When Ir6MoNb (space group P-6m2) is calculated with DFT (r2SCAN), the ρ is 19.00 g/cm³, the mean nearest-neighbor separation is 2.722 Å, the unit cell dimension a is 5.532 Å, the c is 4.425 Å and the avg. NN distance at the Ir site (12 neighbors) is 2.746 Å.